Calculated properties

Compound; Symmetry; Case; Functional; Remark; Result
CaAg2Ge; R-3m; -; r2SCAN; -; E_form -0.19 eV atom⁻¹
Ti2CN; Pmmn; -; HSE06; -; calculated bandgap energy 0.00 eV
Ba3Al3Ge2SbO14; P321; -; PBEsol; -; bulk modulus B_0 102 GPa
K2AsBr5; C2; -; PBEsol; without LO-TO splitting; highest phonon wavenumber at q = 0 (without LO–TO splitting) 230 cm⁻¹
LaAuCu2; R3m; -; PBEsol; -; bulk modulus B_0 91 GPa
MgCdZn4Se2Te4; C222; +2.4% shear strain between [100] and [010]; mBJ; -; calculated bandgap energy 2.25 eV
InGa5NPAs4; Pmm2; -; r2SCAN+D3(BJ); -; calculated min. direct gap 0.232 eV
Au2GeSiS4; Fmm2; on the lattice of Ag2GeSiS4; SOGGA; -; calculated bandgap energy 0.88 eV